DFT results

[HSE06] RbAu3Se2 (space group P-3m1): calculated least direct gap = 2.55 eV, calculated band gap with spin-orbit coupling = 1.73 eV